Calculated properties

- Sc₂TeSeH₂ (P6̄m2, no. 187): HISS calculated Eg^dir 1.708 eV